amorphous SiO2 surface with 4.1 OH groups per nm², band of the Si-O stretch of OH bonded to Hf and Si (one mode per cell) at the reacting site before the step (O)2HfCl2* + H2O → (O)2HfCl(OH)* + HCl (earlier: HfCl4 binds at O-H and loses Cl as HCl, then the grafted group loses Cl as HCl to another O-H), 1.5 nm² supercell by r2SCAN+rVV10 (remark: not checked against measurements; one small patch, and a learned potential made the glass) → IR intensity per cell from the dynamic dipole normal to the surface 37 km/mol
β-Si3N4(0001) with 6.0 NH2/nm² and 6.0 NH/nm², band of the symmetric N-H stretch of weakly hydrogen-bonded NH2 bonded to Hf and Si (one mode per cell) at the reacting site after the step N-Hf(NH2)(NEtMe)2* + NH3 → N-Hf(NH2)2(NEtMe)* + HNEtMe (earlier: Hf(NEtMe)4 binds at N-H and loses NEtMe as HNEtMe, then NH3 replaces the grafted group's NEtMe with NH2, releasing HNEtMe), 1.5 nm² supercell by PBEsol (remark: not checked against measurements; the product may have lower forms; rough, from few k-points) → in-plane infrared intensity I_x + I_y per cell 30 km/mol
Ru(0001), with a quarter layer of O in hcp hollows (2×2), band of the antisymmetric C-H stretch of CH3 bonded to N (the higher in wavenumber of 2 such; 9 modes per cell) at the reacting site after the step Ti(NMe2)4 → Ti(NMe2)3* + NMe2*, 1.0 nm² cell by r2SCAN+rVV10 (remark: not checked against measurements; the product may have lower forms) → IR intensity per cell from the dynamic dipole normal to the surface 18 km/mol
aminated monoclinic HfO2(001) with 3.8 bridging NH2 and 3.8 bridging OH per nm², band of the symmetric N-H stretch of weakly hydrogen-bonded NH2 bonded to two Hf (2 modes per cell) at the reacting site after the step N-H* + HfCl4 → N-HfCl3* + HCl, 1.1 nm² supercell by PBEsol (remark: not checked against measurements; the product may have lower forms) → IR intensity per cell from the dynamic dipole normal to the surface 22 km/mol
amorphous InGaZnO4 surface with 6.9 OH groups per nm², band of the bend of OH bonded to two Zn (one mode per cell) at the reacting site after the step O-H* + O-SiH3* → (O)2SiH2* + H2 (earlier: SiH3(NiPr2) binds at O-H and loses NiPr2 as HNiPr2), 1.2 nm² supercell by PBEsol (remark: not checked against measurements; one small patch, and a learned potential made the glass; the product may have lower forms; rough, from few k-points) → in-plane infrared intensity I_x + I_y per cell 210 km/mol
fully passivated Ge(100)-2×1 with one OH on each dimer atom along one side of the row and one H on each along the other, band of the skeletal bend at Mo bonded to Cl and three O (the higher in wavenumber of 2 such; one mode per cell) at the reacting site after the step O-H* + MoO2Cl2 → O-MoO2Cl* + HCl, 1.3 nm² supercell by PBEsol (remark: not checked against measurements; the product may have lower forms) → IR intensity per cell from the dynamic dipole normal to the surface 1.0 km/mol
clean Si(001)-2×1, band of the antisymmetric B-H stretch of BH2 bonded to C and Si (one mode per cell) at the reacting site after the step BH3(g) → BH2* + H* (at the two atoms of one dimer (bare Si and bare C)), 2.4 nm² cell by rev-vdW-DF2 (remark: not checked against measurements; the product may have lower forms) → IR intensity per cell from the dynamic dipole normal to the surface 0.0 km/mol
bare iridium (111) substrate, band of the symmetric Ir-Si stretch of SiH bonded to three Ir (mixed with the bend of IrH bonded to 9 Ir and Si; 2 modes per cell) at the reacting site after the step SiH2Cl* → SiH2* + Cl* (earlier: SiH2Cl2 dissociates at its bond to Cl), 1.0 nm² supercell by PBEsol (remark: not checked against measurements; one H had left the Si atom beforehand, which the equation doesn't show; the product may have lower forms) → IR intensity per cell from the dynamic dipole normal to the surface 3.5 km/mol